Calculated properties

GdHO2 in #11
functional: HSE06
calculated bandgap: 5.38 eV

ordered PbSnSe0.5S1.5 in #65, under uniaxial strain of +1% in the [001] direction
functional: HISS
atomic volume: 26.0 Å³/atom